At the DFT-HSE06 level, a Sb_{Si} center (4-fold site) in tetragonal Sr2Pd4ZnSi3 in P-4m2, no. 115 (1 in every 12 substituted) shows a DOS near E_F (about ±0.4 eV) of 0.375 states/eV per atom.
According to HISS, a (10-10)-oriented surface of trigonal TiNi3Zn2 in P-3m1, no. 164 (7.1 Å thick) has a calculated VBM–CBM gap of 0.00 eV.
According to DFT-r2SCAN, a (11-20)-oriented surface of trigonal HfZrSbAs in P-3m1, no. 164 (3.9 Å thick) has a work function Φ of 4.61 eV.
According to HSE03+SOC, orthorhombic Nb3B4 in Immm, no. 71 has a DOS near E_F (about ±0.4 eV) of 0.265 states/eV per atom.